Calculations on a (011) slab of PSc3 [No. 62] with r2SCAN meta-GGA yield an electron work function of 2.9 eV.
Calculations on the ε-GaSe(0001)/cubic MgSe(100) interface with r2SCAN+rVV10 yield an interface separation energy of 0.238 J m⁻², a minimum interfacial distance of 3.61 Å and an interfacial dipole energy of -0.0454 eV.
Calculations on the fluorite CaF2(110)/monoclinic In6S7(101) interface with r2SCAN+rVV10 yield an interface separation energy of 0.394 J m⁻², a minimum interfacial distance of 2.24 Å and an interfacial dipole energy of -1.48 eV.
Calculations on aluminum nitride with HSE06 hybrid DFT yield a computed Eg of 5.7 eV. Experimentally, it has a band gap of 6.0 eV (direct).
Calculations on the Ge0.90625Si0.09375/Sn0.0625Si0.9375 heterojunction, (001) orientation, at the in-plane lattice constant of Si with HSE06 with spin–orbit coupling yield a CBO (Sn0.0625Si0.9375 − Ge0.90625Si0.09375) of -0.368 eV, a VBO (Ge0.90625Si0.09375 − Sn0.0625Si0.9375) of 0.701 eV, a computed band gap Eg of Ge0.90625Si0.09375 of 0.513 eV and a computed band gap Eg of Sn0.0625Si0.9375 of 0.846 eV.
Calculations on HfFeSb [F-43m] with r2SCAN meta-GGA yield a G of 75 GPa and a Young's modulus of 187 GPa.
Calculations on R-3m LiPb(11-20) on Fm-3m NaCl(100), fit 2 with r2SCAN+rVV10 yield a minimum interfacial distance of 2.49 Å and an interfacial dipole energy of 1.13 eV.
With r2SCAN+rVV10 with HSE06 band edges, we obtain for tetragonal Sr3SiO5(100) covered by monoclinic HfO2(10-1), lattice match 2 a VBO (HfO2 − Sr3SiO5) of -1.10 eV and a CBO (HfO2 − Sr3SiO5) of -1.05 eV.
Calculations on ErAs on a Cd2SeTe(001) substrate with r2SCAN with HSE06 band edges (remark: this method failed a lab check: a barrier's change between two contacts on one III–V crystal; this method failed a lab check: a barrier's change between two nitrides or other such compounds on Si or Ge; 4f levels left out) yield an n-type SBH of 0.210 eV and a p-type SBH of 0.886 eV.
Calculations on P42/mnm MgF2(100) on Fm-3m KF(100) with r2SCAN+rVV10 yield an interface separation energy of 0.386 J m⁻², a minimum interfacial distance of 1.98 Å and an interfacial dipole energy of 2.78 eV.
With r2SCAN+rVV10, we obtain for the fluorite CaF2(110)/monoclinic ZrSe3(001) interface an interface separation energy of 0.323 J m⁻², a minimum interfacial distance of 3.16 Å and an interfacial dipole energy of 0.0398 eV.
With r2SCAN+rVV10 with HSE06 band edges, we obtain for tetragonal TmOI(001) covered by cubic NaCl(100) (remark: 4f levels left out) a VBO (NaCl − TmOI) of -0.953 eV and a CBO (NaCl − TmOI) of 1.72 eV.